DFT results

| Crystal | Symmetry | Method | Result |
|---|---|---|---|
| monoclinic Ag2Br4Sr | C2/m | r2SCAN+rVV10 shifted to the HSE06 gap | refractive index in the long-wavelength limit 1.90; ε_∞ 3.62; real refractive index (589 nm) 1.96; Δn (long-wavelength limit) 0.060; optical birefringence at 589 nm 0.073; ν_d 22 |
| Ba2ZnTeO6 | Fm-3m | r2SCAN shifted to the HSE06 gap | refractive index in the long-wavelength limit 2.00; ε_∞ 4.01; real refractive index (589 nm) 2.05; optical absorption edge at 1 μm⁻¹ (direct transitions only) 3.17 eV; calculated onset energy in excess of the band gap E_g 0.55 eV; optical absorption edge at 10 μm⁻¹ (direct transitions only) 5.05 eV |
| monoclinic CeNbO5Rb | C2/c | r2SCAN shifted to the HSE06 gap | refractive index in the long-wavelength limit 1.87; ε_∞ 3.51; real refractive index (589 nm) 1.92; Δn (long-wavelength limit) 0.156; optical birefringence at 589 nm 0.174; ν_d 28 |
| K2ZrCl4F2 | C2/m | r2SCAN+rVV10 shifted to the HSE06 gap | refractive index in the long-wavelength limit 1.68; ε_∞ 2.82; real refractive index (589 nm) 1.71; Δn (long-wavelength limit) 0.097; optical birefringence at 589 nm 0.112; ν_d 36 |
| triclinic AgB2Cd2O6 | P-1 | r2SCAN shifted to the HSE06 gap | refractive index in the long-wavelength limit 2.05; ε_∞ 4.19; real refractive index (589 nm) 2.84; Δn (long-wavelength limit) 0.332; optical birefringence at 589 nm 1.414; optical absorption edge at 1 μm⁻¹ (direct transitions only) 2.08 eV |
| orthorhombic Li3P7 | P2_12_12_1 | r2SCAN shifted to the HSE06 gap | refractive index in the long-wavelength limit 2.69; ε_∞ 7.22; real refractive index (589 nm) 2.94; Δn (long-wavelength limit) 0.017; optical birefringence at 589 nm 0.023; optical absorption edge at 1 μm⁻¹ (direct transitions only) 2.68 eV |
| Mg(H2SO4)2(HSO4)2 | P21/c | r2SCAN+rVV10 shifted to the HSE06 gap | refractive index in the long-wavelength limit 1.55; ε_∞ 2.40; real refractive index (589 nm) 1.56; Δn (long-wavelength limit) 0.057; optical birefringence at 589 nm 0.059; ν_d 91 |
| orthorhombic Cs2PtTe2 | Immm | r2SCAN+rVV10 shifted to the HSE06 gap | refractive index in the long-wavelength limit 2.51; ε_∞ 6.32; real refractive index (589 nm) 2.86; Δn (long-wavelength limit) 0.696; optical birefringence at 589 nm 1.127; optical absorption edge at 1 μm⁻¹ (direct transitions only) 2.42 eV |
| orthorhombic HfSnTe3 | Pnma | r2SCAN+rVV10 shifted to the HSE06 gap | refractive index in the long-wavelength limit 3.56; ε_∞ 12.7; real refractive index (589 nm) 4.28; Δn (long-wavelength limit) 0.362; optical birefringence at 589 nm 1.040; optical absorption edge at 1 μm⁻¹ (direct transitions only) 0.96 eV |
| NaBiPd2F8 | I422 | r2SCAN shifted to the HSE06 gap | refractive index in the long-wavelength limit 1.73; ε_∞ 3.01; real refractive index (589 nm) 1.77; Δn (long-wavelength limit) 0.074; optical birefringence at 589 nm 0.087; ν_d 27 |
| monoclinic CeO6Ra2Ta | C2/m | r2SCAN+U shifted to the HSE06 gap | refractive index in the long-wavelength limit 2.00; ε_∞ 4.00; real refractive index (589 nm) 2.04; Δn (long-wavelength limit) 0.004; optical birefringence at 589 nm 0.004; optical absorption edge at 1 μm⁻¹ (direct transitions only) 4.54 eV |
| tetragonal AgF6PdPt | P4_2nm | r2SCAN shifted to the HSE06 gap | refractive index in the long-wavelength limit 2.73; ε_∞ 7.44; Δn (long-wavelength limit) 0.329; optical birefringence at 589 nm 0.647; optical absorption edge at 1 μm⁻¹ (direct transitions only) 1.26 eV; calculated onset energy in excess of the band gap E_g 0.01 eV |
| trigonal ordered Rb1.5K0.5OsO4 | P-3m1 | r2SCAN shifted to the HSE06 gap | refractive index in the long-wavelength limit 1.81; ε_∞ 3.26; real refractive index (589 nm) 1.88; Δn (long-wavelength limit) 0.064; optical birefringence at 589 nm 0.065; optical absorption edge at 1 μm⁻¹ (direct transitions only) 2.55 eV |
| trigonal CrInMo2O8 | P-3m1 | r2SCAN+U shifted to the HSE06 gap | refractive index in the long-wavelength limit 2.09; ε_∞ 4.35; real refractive index (589 nm) 2.17; Δn (long-wavelength limit) 0.020; optical birefringence at 589 nm 0.043; ν_d 17 |
| monoclinic CaLaO4 | Cm | r2SCAN shifted to the HSE06 gap | refractive index in the long-wavelength limit 2.01; ε_∞ 4.03; real refractive index (589 nm) 2.82; Δn (long-wavelength limit) 0.162; optical birefringence at 589 nm 0.245; optical absorption edge at 1 μm⁻¹ (direct transitions only) 1.96 eV |
| trigonal Cl6CsGeY | P312 | r2SCAN+rVV10 shifted to the HSE06 gap | refractive index in the long-wavelength limit 1.76; ε_∞ 3.09; real refractive index (589 nm) 1.80; Δn (long-wavelength limit) 0.031; optical birefringence at 589 nm 0.038; ν_d 24 |
| KCuHgS2 | P2/c | r2SCAN+rVV10 shifted to the HSE06 gap | refractive index in the long-wavelength limit 2.32; ε_∞ 5.38; real refractive index (589 nm) 2.48; Δn (long-wavelength limit) 0.152; optical birefringence at 589 nm 0.194; optical absorption edge at 1 μm⁻¹ (direct transitions only) 2.99 eV |
| triclinic Ca(BC4N4)2·3H2O | P-1 | r2SCAN+rVV10 shifted to the HSE06 gap | refractive index in the long-wavelength limit 1.55; ε_∞ 2.42; real refractive index (589 nm) 1.57; Δn (long-wavelength limit) 0.029; optical birefringence at 589 nm 0.030; ν_d 53 |
| cubic Fe4P12Pa | Im-3 | r2SCAN shifted to the HSE06 gap | refractive index in the long-wavelength limit 4.18; ε_∞ 17.5; real refractive index (589 nm) 4.52; optical absorption edge at 1 μm⁻¹ (direct transitions only) 1.29 eV; calculated onset energy in excess of the band gap E_g 0.17 eV; optical absorption edge at 10 μm⁻¹ (direct transitions only) 1.38 eV |
| monoclinic CH5N7O3 | C2/c | r2SCAN+rVV10 shifted to the HSE06 gap | refractive index in the long-wavelength limit 1.67; ε_∞ 2.80; real refractive index (589 nm) 1.70; Δn (long-wavelength limit) 0.212; optical birefringence at 589 nm 0.225; ν_d 40 |
| monoclinic GeK2NpTe4 | P2/m | r2SCAN+rVV10 shifted to the HSE06 gap | refractive index in the long-wavelength limit 2.97; ε_∞ 8.83; real refractive index (589 nm) 3.38; Δn (long-wavelength limit) 0.572; optical birefringence at 589 nm 0.813; optical absorption edge at 1 μm⁻¹ (direct transitions only) 1.04 eV |
| cubic Ba2O6PuTa | Fm-3m | r2SCAN shifted to the HSE06 gap | refractive index in the long-wavelength limit 2.21; ε_∞ 4.90; real refractive index (589 nm) 2.92; optical absorption edge at 1 μm⁻¹ (direct transitions only) 2.01 eV; calculated onset energy in excess of the band gap E_g 0.05 eV; optical absorption edge at 10 μm⁻¹ (direct transitions only) 2.11 eV |
| hexagonal Ag5RbS3 | P-62c | r2SCAN shifted to the HSE06 gap | refractive index in the long-wavelength limit 2.51; ε_∞ 6.31; real refractive index (589 nm) 2.90; Δn (long-wavelength limit) 0.084; optical birefringence at 589 nm 0.027; optical absorption edge at 1 μm⁻¹ (direct transitions only) 2.02 eV |
| MgZn3Te4 | I-42m | r2SCAN+rVV10 shifted to the HSE06 gap | refractive index in the long-wavelength limit 2.61; ε_∞ 6.79; real refractive index (589 nm) 2.84; Δn (long-wavelength limit) 0.002; optical birefringence at 589 nm 0.001; optical absorption edge at 1 μm⁻¹ (direct transitions only) 2.49 eV |